Simulation summary

ωB97X-D3(BJ) run on gaseous CH3CHF⁻, singlet, anion of: 1-fluoroethyl radical finished: net atomic charge of fluorine in the Hirshfeld scheme = -0.28 e, Hirshfeld partial charge on the CH unit = -0.48 e, Hirshfeld partial charge on the CH3 unit = -0.24 e
r2SCAN run on cubic W in Im-3m, uniaxial strain εzz, z ⊥ (110), εxx = εyy = εxy = 0 (remark: not checked against measurements; approximate; only a few wavevectors were tested) finished: σ_true at first loss of stability (by phonon softening) = 54.1 GPa, tensile engineering strain at first instability = 21.5 %
r2SCAN run on orthorhombic TiSi2 in Fddd, Ti-site Mg at a (001) planar stacking fault (SF), fault vector 1/4[110], cell axes ordered b < a < c (remark: not checked against measurements) finished: segregation energy at the site closest to the fault plane (negative = bound) = -0.159 eV
r²SCAN+rVV10 run on (101)-oriented alpha-cristobalite SiO2 with 4.9 Q3 Si-OH surface sites per nm², band of the antisymmetric C-H stretch of CH3 bonded to C (6 modes per cell) at the reacting site after the step O-H* + Hf(NEtMe)4 → O-Hf(NEtMe)3* + HNEtMe, computational cell 1.6 nm² in area (remark: such values missed their lab check in r2SCAN+rVV10; the product may have lower forms) finished: harmonic frequency ω of the band's lowest-frequency mode = 3081 1/cm, harmonic wave number of the uppermost mode in the band = 3102 1/cm
ωB97M-V without VV10//ωB97X-D3(BJ) run on gaseous Fe(OH)2, name: dihydroxoiron finished: molecular dipole moment = 1.44 D
r2SCAN run on HfO2 doped with 6.25% W (cation-site basis) in the polar orthorhombic Pca2_1 phase, with 3.12% cation vacancies (cation-site basis) as charge compensation, cell relaxed to zero stress, single Hf29W2O64 SQS, all units switched together via the tetragonal structure (remark: the same calculation in r2SCAN+rVV10 missed its lab check; the tetragonal structure is distorted; real films switch at far lower fields) finished: homogeneous-switching coercive field from the path's steepest slope, forward = 11.5 MV/cm, intrinsic coercive field from max. dE/dP along the path, backward switching = 12.3 MV/cm
CCSD(T)//ωB97X-D3(BJ) run on the gas-phase dissociative electron attachment e⁻ + InF(OH)2 → InF(OH)⁻ + OH (remark: not checked against measurements) finished: thermodynamic threshold energy at 0 K = 0.71 eV
r²SCAN+rVV10//rev-vdW-DF2 run on splitting of surface-bound SiH2SiH2 into 2 surface-bound SiH2 fragments on silicon-terminated Mo5Si3(110) (remark: the same calculation in rev-vdW-DF2 missed its lab check; the saddle has no imaginary mode on a rigid slab) finished: transition-state energy relative to the adsorbed reactant = 0.22 eV
harmonic transition-state theory on RPBE//rev-vdW-DF2 run on the reaction CH3CNCH2* → CH2CNCH2* + H* on Ni/Si-terminated NiSi(111) (remark: the surface itself rearranges) finished: log₁₀(k_−1/s⁻¹), reverse step, per site with θ = 1 for each reacting adsorbate, T = 300 °C = 2.4
LDA on r²SCAN+rVV10 geometries run on a vacancy of O at the 180° domain wall on (010) in polar orthorhombic (Pca21) HfO2, with the tetragonal pattern reversed and the polar layers in register, which is locally Pbca, charge +2, defect at (0.25, 0.75, 0.25) of the non-polar parent's cell, 3-fold O site, one defect per 53 Å² of wall, wall moving with oxygen crossing the cation plane (remark: not checked against measurements; uncorrected for its images' field, which can attract the wall) finished: easier-direction activation barrier for a domain-wall step across the defect = 0.972 eV, domain-wall step barrier through the defect, harder direction = 1.070 eV, overall migration barrier of the domain wall past the defect in the easier direction = 1.107 eV, largest overall uphill energy for the domain wall to get past the defect, harder of the two directions = 1.109 eV
harmonic transition-state theory on optB88-vdW//rev-vdW-DF2 run on surface reaction CH3CH2CH(ads) → CH3CH2C(ads) + H(ads) on ScSi(010) with mixed Sc/Si termination (c < a < b) (remark: the same calculation in rev-vdW-DF2 missed its lab check on barriers; the program warned about an electronic state) finished: log10(k1/s⁻¹), forward step, T = 200 °C = 5.3, log10(k1/s⁻¹), forward step, T = 300 °C = 6.7, log10(k1/s⁻¹), forward step, T = 400 °C = 7.7, log₁₀(k_−1/s⁻¹), reverse step, per site with θ = 1 for each reacting adsorbate, T = 300 °C = 4.0
r2SCAN run on CuAu-ordered GaAlAs2 in P-4m2, Ru on Ga's site, an ordered alloy finished: ruthenium Bader net charge at a total defect charge of +1 = 0.15 e, ruthenium Bader net charge at a total defect charge of 0 = 0.14 e, ruthenium Bader net charge at a total defect charge of -1 = 0.10 e, ruthenium Bader net charge at a total defect charge of -2 = 0.06 e
r2SCAN run on V_OH defect (one H inside an O vacancy) in a-In-Ga-Zn-O with In:Ga:Zn = 2:3:1, H bound to Zn/In at 1.82/2.05 Å, q = -1, no O closer to H than the one at 2.47 Å (remark: a learned potential made the glass; this method's wavenumbers just missed their lab check) finished: harmonic ν_max of H = 1156 1/cm, Bader net charge on hydrogen = -0.49 e
r2SCAN run on one oxygen atom introduced into the amorphous Ta4N5 structure, one cell, most stable site, distances to neighboring Ta atoms 1.97, 2.15 and 2.20 Å, without ZPE correction (remark: not checked against measurements; a most stable site has a host atom moved to another place, and a lower one may have been missed; a learned potential made the glass) finished: E_sol (most stable site, per atom, vs. triplet O2 gas) = -4.76 eV
PBE0-D3(BJ)/SMD//B3LYP-D4 run on reaction of HF with Si2H6 in water to give SiH2F(SiH3) and H2, 1 M in pure H2O, no dissociation, no explicit solvent waters (remark: checked against only a few measurements; the continuum hydrates HF too weakly) finished: reaction free energy at 25 °C = -71.2 kJ mol⁻¹
PBE0-D3(BJ)/SMD//B3LYP-D4 run on reaction of H2O with In(OH)2(PH2)(H2O) in water to give PH3 and In(OH)3(H2O), 1 M in pure H2O, no dissociation, no explicit solvent waters (remark: checked against only a few measurements) finished: reaction free energy at 25 °C = 33.1 kJ mol⁻¹